[r2SCAN+U] zinc aluminum chromium oxide ZnAlCrO4 [Imma, orthorhombic], (1 1 0) slab: surface energy = 1.67 J/m2
[DFT-r2SCAN] rubidium hexafluorogermanate [Cc, monoclinic]: net moment = 0.00 μB/atom
[r2SCAN+rVV10] bismuth tin chloride BiSnCl5 [P-1, triclinic]: volume = 26.1 Å³/atom
[DFT-r2SCAN] calcium carbide Ca4C3 [C2/m, monoclinic]: calculated band gap = 0.00 eV